First-principles data

With PET-OMat-S (machine-learned potential), we obtain for Ru substituting for In in chalcopyrite CuInS2 in I-42d (1 in 8) a substitutional energy of 2.12 eV. With r2SCAN+rVV10, we obtain for the (010) surface of Ca3Zn4 in Immm (8.8 Å film) a density of states within about 0.2 eV of the Fermi energy of 0.783 states/eV per atom. Calculations on a neutral O vacancy (next to 2 Cr and 1 Mn) in MnCr2TeO8 in Cmmm (24-atom cell, from the pure elements) with PBEsol (remark: not the ground state) yield a formation energy E_f of 3.83 eV. With LDA, we obtain for Ca5ZnIn4(110) surface in P4/mmm (5.3 Å film) (remark: doubtful: the cells may differ in a second way, such as a distortion that only some of them made, so their differences needn't come from the stated change) a density of states within about 0.2 eV of the Fermi energy of 0.653 states/eV per atom.